rhombohedral ordered Mg0.5Cd0.5S in R3m by HSE12 → computed energy band gap 3.3 eV